DFT-HSE06 run on CuAg3SO [R3m] (remark: doubtful: it includes the strain energy of another functional's geometry) finished: energy of mixing from Ag4SO and Cu4SO in the P-43m structure = -10.32 meV/atom
DFT-r2SCAN run on Cu3AgSO [R3m] (remark: doubtful: the cell and its end members may not have kept one structure) finished: energy of mixing from Ag4SO and Cu4SO in the P-43m structure = -36.99 meV/atom